{"formula": "Al4CON2", "sg": "I-42m", "xc": "DFT (r2SCAN)", "κ_lat along the a axis at 300 K from the phonon Boltzmann equation in r2SCAN [W/m·K]": 88.34, "component of the lattice thermal conductivity tensor along b at 300 K (DFT-r2SCAN, BTE) [W/m·K]": 88.34, "κph ∥ c (300 K, BTE, r2SCAN) [W/m·K]": 88.99, "thermal-conductivity-weighted median phonon mean free path at 300 K from r2SCAN BTE calculations [nm]": 72.2, "r2SCAN-BTE orientationally averaged lattice thermal conductivity at 300 K in the isotopically pure limit [W/m·K]": 88.67, "τ_4ph⁻¹/τ_tot⁻¹ for heat-carrying modes (r2SCAN-BTE, T = 300 K) [%]": 4.1}
{"formula": "(100)-oriented tetragonal Sr₄PtSb₂ surface", "sg": "I4̄2d, #122", "xc": "DFT (r2SCAN)", "surface energy per unit area [J m⁻²]": 0.52}
{"formula": "CaDy3CrMn3B16", "sg": "Pm", "xc": "r2SCAN+DMFT at 600 K with a fixed double counting", "sensitivity of the electrical resistivity to a factor-of-ten decrease in the assumed scattering rate [%]": 41, "paramagnetic DMFT electronic thermal conductivity at 600 K [W/m·K]": 4.0}
{"formula": "tetragonal Sn₂GeSi", "sg": "I4̄2d, #122", "xc": "HSE06+D3", "computed lowest direct bandgap [eV]": 0.94, "crystal density [g cm⁻³]": 5.22, "energy relative to the most stable decomposition products [meV atom⁻¹]": 89}
{"formula": "trigonal BaCa₈Pd", "sg": "P3̄1m, #162", "xc": "DFT (r2SCAN)", "maximum local moment m_max [Bohr magnetons]": 0.14, "μ_0M_s [T]": 0.03, "absolute value of the spin polarization at EF [%]": 7}
{"formula": "cubic ThScRu₄", "sg": "F4̄3m, #216", "xc": "DFT (r2SCAN)", "modulus of rigidity [GPa]": 27, "E [GPa]": 77}
{"formula": "orthorhombic SrCr₂VO₆", "sg": "Cmc2₁, #36", "xc": "r2SCAN+U", "computed lowest direct bandgap [eV]": 1.42}
{"formula": "tetragonal MnCo₃", "sg": "I4/mmm, #139", "xc": "DFT (r2SCAN)", "crystal density [g cm⁻³]": 8.36, "energy relative to the most stable decomposition products [meV atom⁻¹]": 19, "cohesion energy [eV/atom]": 4.46, "N(EF) [per eV per atom]": 0.75}